Simulation summary

We ran HISS on a Rh-for-Hf substitution in baddeleyite-type hafnium(IV) oxide (spin magnetic moments of 3 and 2 μB in charge states +2 and +1, respectively) (remark: the same atoms are lower as another defect; the spin is unsure; a lower electronic state was found; such values missed their lab check) and found that its FWHM at 0 K of the luminescence from electron capture by a centre of charge +2 is 0.54 eV.